{"formula": "BaCdOTe", "sg": "Cmcm", "xc": "rev-vdW-DF2", "orientationally averaged effective hole mass (harmonic average) [m0]": 0.329}
{"formula": "tetragonal Ruddlesden-Popper Sr3Hf2O7", "sg": "I4/mmm", "xc": "DFT-PBE", "orientationally averaged effective hole mass (harmonic average) [m0]": 1.394}
{"formula": "SiO2", "sg": "P6222", "case": "-2.4% biaxial strain in the (0001) plane", "xc": "DFT-r2SCAN", "remark": "doubtful", "orientationally averaged effective hole mass (harmonic average) [m0]": 2.233}
{"formula": "pseudocubic cadmium indium selenide", "xc": "mBJ", "remark": "doubtful", "orientationally averaged effective hole mass (harmonic average) [m0]": 0.552}
{"formula": "CaMgTe4", "sg": "P21/c", "xc": "DFT (LDA)", "orientationally averaged effective hole mass (harmonic average) [m0]": 0.526}
{"formula": "CsCl-type CsAu", "sg": "Pm-3m", "case": "+2.4% uniaxial strain along [001], other dimensions held", "xc": "DFT-PBE", "orientationally averaged effective hole mass (harmonic average) [m0]": 0.245, "elastic strain energy [meV per atom]": 1.387, "uniaxial stress (tension positive) [GPa]": 0.440}
{"formula": "LiVS3", "sg": "R3c", "xc": "DFT-PBEsol", "orientationally averaged effective hole mass (harmonic average) [m0]": 0.654}
{"formula": "ordered Ga0.5Al0.5As", "sg": "Cm", "xc": "DFT-r2SCAN", "orientationally averaged effective hole mass (harmonic average) [m0]": 0.212}
{"formula": "tetragonal ZrOS", "sg": "P4/nmm", "case": "-2.4% biaxial strain in the (110) plane", "xc": "DFT-r2SCAN", "orientationally averaged effective hole mass (harmonic average) [m0]": 0.502, "elastic strain energy [meV per atom]": 18.29, "mean in-plane stress σ∥ (positive = tensile) [GPa]": -9.220}
{"formula": "defect chalcopyrite ZnGa2S4", "sg": "I-4", "xc": "DFT-r2SCAN", "orientationally averaged effective hole mass (harmonic average) [m0]": 0.490}
{"formula": "Mg2CdZnO4", "sg": "C2/m", "xc": "DFT-PBEsol", "remark": "doubtful", "orientationally averaged effective hole mass (harmonic average) [m0]": 0.707}
{"formula": "In2AlP2As", "sg": "P3m1", "case": "(0001)-plane biaxial strain: -1.5%", "xc": "DFT-PBE", "orientationally averaged effective hole mass (harmonic average) [m0]": 0.164, "elastic strain energy [meV per atom]": 5.043, "mean in-plane stress σ∥ (positive = tensile) [GPa]": -2.144}